Calculations on Mg1 Sc4 (I4/m, tetragonal) with r2SCAN meta-GGA yield a mean atomic volume of 25 Å³/atom. With r2SCAN+rVV10, we obtain for Bi3 Ca6 P1 (P21/c, monoclinic) a mean atomic volume of 34 Å³/atom. Calculations on Pd7InTe2 (I4/mmm) with r2SCAN meta-GGA yield a mean atomic volume of 18 Å³/atom. With r2SCAN+rVV10, we obtain for Rb3 Se6 Sm1 Y2 (C2/m, monoclinic) a mean atomic volume of 31 Å³/atom.